Simulation summary

Calculations on tetragonal Ag2BeSiTe4 in No. 82 with r2SCAN+rVV10 yield a mass density of 5.74 g/cc, an energy above the lowest-energy combination of other phases of 4 meV per atom and an atomization energy per atom of 3.31 eV per atom.

With r2SCAN+rVV10, we obtain for AgHg2GaSe4 in I-4 a K_0 of 55 GPa.

Calculations on tetragonal CsNaSe in No. 129 with DFT (r2SCAN) yield a shear modulus μ of 10 GPa and an E-modulus of 25 GPa.

With DFT (r2SCAN), we obtain for orthorhombic Y4GaGe3 in No. 25 a magnetization M of 0.00 μ_B/atom.

With r2SCAN+rVV10, we obtain for the (110) surface of In2GeTe in I-42d an E_vac − E_VBM of 4.82 eV.

Calculations on trigonal SrBeSbH in No. 156 with the study of doping limits (r2SCAN+rVV10, against HSE06's band edges) yield an n-type Fermi-level limit below E_C of 0.25 eV and a p-type Fermi-level pinning energy above the valence-band maximum of 0.43 eV.

Calculations on SrPd4Si4 in I4/m with DFT (r2SCAN) yield a shear modulus μ of 41 GPa and an E-modulus of 110 GPa.

With DFT (r2SCAN), we obtain for a tetragonal Zr5NiSb9(001) slab in No. 85 (without spin polarization) a work function Φ of 4.92 eV.

Calculations on monoclinic Zn3Al2Se6 in No. 5 with r2SCAN+rVV10, with faces that a learned potential relaxed and DFT didn't yield an energy of formation of a 5 nm nanocrystal based on surface slabs optimised with an ML potential instead of DFT of -0.768 eV per atom.

With DFT (r2SCAN), we obtain for tetragonal NaSr2Nb2O7 in No. 139 an atomic volume of 13.7 Å³ per atom.

Calculations on rhombohedral V3Cr4 in No. 160 with DFT (r2SCAN) yield a shear modulus μ of 100 GPa and an E-modulus of 238 GPa.

Calculations on rhombohedral In3AlO6 in No. 148 with hybrid DFT (HSE06) yield a calculated lowest direct bandgap of 3.53 eV.

With DFT (r2SCAN), we obtain for an orthorhombic Ta3W(112) slab in No. 71 an E_surf of 2.81 J/m^2.

With DFT (r2SCAN), we obtain for trigonal Ti10GeSb6 in No. 162 a shear modulus μ of 66 GPa and an E-modulus of 167 GPa.

Calculations on tetragonal MgTiRh in No. 129 with DFT (r2SCAN) yield a formation enthalpy of -0.60 eV per atom.

Calculations on a monoclinic Sc6As5Te(10-1) slab in No. 12 with DFT (r2SCAN) yield a work function Φ of 3.85 eV.

With DFT (r2SCAN), we obtain for a Cr3Si-type Mo3Sn(110) slab an E_surf of 2.35 J/m^2.

With DFT (r2SCAN), we obtain for an isolated Cu solute atom in hexagonal Ti2AlB6 in No. 191 a Cu solution enthalpy of 1.50 eV, an enthalpy of solution of Cu at saturation of 2.14 eV, a lattice volume change per dissolved copper atom of 1.1 Å³ and a change in heat of solution ΔH_sol on going from the elemental reference to saturation of 0.63 eV.

Calculations on monoclinic MoAs2O7 in No. 14 with G₀W₀@r2SCAN yield a calculated direct–fundamental quasiparticle gap difference (G₀W₀, electron–hole interaction neglected) of 0.40 eV.

Calculations on hexagonal Ca(OH)Cl in No. 186 with r2SCAN+rVV10 yield a formation enthalpy of -2.40 eV per atom.

With r2SCAN+rVV10, we obtain for monoclinic Ga3SiCN3 in No. 6 a mass density of 5.51 g/cc, an energy above the lowest-energy combination of other phases of 42 meV per atom and an atomization energy per atom of 5.15 eV per atom.

Calculations on hexagonal K3ScSi2O7 in No. 194 with r2SCAN+rVV10 yield an elongation of the equilibrium crystal shape of 1.06, a Wulff shape flatness of 1, an area-weighted mean surface energy from the Wulff construction of 1.22 J/m^2 and an E_form (5 nm NP) of -2.822 eV per atom.

Calculations on tetragonal Zn2SiSe4 in No. 121 with G₀W₀@r2SCAN (with r2SCAN's spin-orbit coupling added) yield a calculated smallest direct gap from G0W0 with spin-orbit coupling of 3.61 eV and a calculated E_g,dir − E_g (G0W0+SOC) of 0.00 eV.

Calculations on rhombohedral AgZnAl2 in No. 160 with DFT (r2SCAN) yield a mass density of 5.96 g/cc, an energy above the lowest-energy combination of other phases of 16 meV per atom, an atomization energy per atom of 2.89 eV per atom and a D(E_F) of 0.18 per eV per atom.

Calculations on cubic ScZr3 in No. 221 (without spin polarization) with DFT (r2SCAN) yield a mass density of 5.65 g/cc, an atomization energy per atom of 5.21 eV per atom and a D(E_F) of 1.511 per eV per atom.

With DFT (r2SCAN), we obtain for an orthorhombic BaCuScTe3(011) slab in No. 63 an E_surf of 0.36 J/m^2.

With DFT (r2SCAN), we obtain for a rhombohedral NaInSe2(21-34) slab in No. 166 an E_surf of 0.37 J/m^2.

With hybrid DFT (HSE06), we obtain for trigonal CaRu2O6 in No. 162 a calculated lowest direct bandgap of 2.52 eV.

Calculations on orthorhombic MoPd in No. 51 with DFT (r2SCAN) yield a shear modulus μ of 101 GPa and an E-modulus of 266 GPa.

With DFT (r2SCAN), we obtain for Li4Ag3 in Immm a shear modulus μ of 15 GPa and an E-modulus of 39 GPa.

Calculations on orthorhombic SiTe in No. 36 with vdW-DF3-opt2 yield a calculated band gap of 0.33 eV. In experiments on SiTe (amorphous), the optical gap is 1.24 eV (mobility edge to mobility edge transition, pump-probe reflectivity).

With DFT (r2SCAN), we obtain for the neutral O vacancy (V_O) in spinel MgIn2O4 in No. 227 a M_tot(with vacancy) − M_tot(pristine) of 0.00 Bohr magnetons.